a single Ru adatom on Cu(111) with Zr in a quarter of its top layer | transition-state theory on RPBE with r2SCAN+rVV10's prefactor (remark: not checked against measurements; the adatom is metastable, as it's lower once it enters or rearranges the surface; the added element's arrangement is assumed) | hopping rate per path in the easiest direction at 25 °C 9.1e+07 s⁻¹ | hopping rate per path in the easiest direction at 100 °C 6.8e+08 s⁻¹ | hopping rate per path in the easiest direction at 250 °C 6.8e+09 s⁻¹ | hopping rate per path in the easiest direction at 400 °C 2.4e+10 s⁻¹
W monomer on a monolayer of Ag strained pseudomorphically to Ru(0001) | transition-state theory on RPBE with r2SCAN+rVV10's prefactor (remark: not checked against measurements; the adatom is metastable, as it's lower once it enters or rearranges the surface; the added element's arrangement is assumed; only a scale, as the barrier is under 3 kT) | hopping rate per path in the easiest direction at 25 °C 4.9e+11 s⁻¹ | hopping rate per path in the easiest direction at 100 °C 5.7e+11 s⁻¹ | hopping rate per path in the easiest direction at 250 °C 6.7e+11 s⁻¹ | hopping rate per path in the easiest direction at 400 °C 7.4e+11 s⁻¹